Calculated properties

Task: estimate the G0W0+BSE result for AlGa2N3 (space group No. 44).
Answer: refractive index at 589 nm with excitons 2.291

In the lab, unstrained AlN (P63mc) shows a refractive index of 2.15 (infrared).
Q: What does HSE06+BSE give for zinc-blende aluminium nitride (-1.5% [111] uniaxial strain)?
A: The refractive index at 589 nm with excitons is 2.259.

Q: What does HSE06+BSE give for BaSrHf2O6 (space group No. 146)?
A: The refractive index at 589 nm with excitons is 2.031.

Task: estimate the HSE06+BSE result for Be3ZnSe4 (space group No. 215).
Answer: refractive index at 589 nm with excitons 2.673

Task: estimate the HSE06+BSE result for Mg3ZnSe4 (space group Amm2) (+2% biaxial strain in the (010) plane).
Answer: refractive index at 589 nm with excitons 2.491

Q: What does HSE06+BSE give for Be6S5O (space group No. 157) (+1.6% (0001) biaxial strain, out-of-plane dimension fixed)?
A: The refractive index at 589 nm with excitons is 2.417.

Task: estimate the HSE06+BSE result for Cd2Zr3O8 (space group No. 12) (-0.8% [001] uniaxial strain).
Answer: refractive index at 589 nm with excitons 2.177

Task: estimate the HSE06+BSE result for BaCa2MgSi2O8 (space group P-3).
Answer: refractive index at 589 nm with excitons 1.879